Simulation summary

## AuRbC2 [No. 123]
r2SCAN shifted to the HSE06 gap results
Abbe number: 9.4